Calculated properties

Compound & Method & Refractive index at long wavelengths & Electronic permittivity & Refractive index at 589 nm & Birefringence at long wavelengths & Birefringence at 589 nm & Abbe number \\
\hline
orthorhombic perovskite LaTmO$_3$ & r²SCAN shifted to the HSE06 gap & 1.97 & 3.87 & 2.00 & 0.044 & 0.047 & 46 \\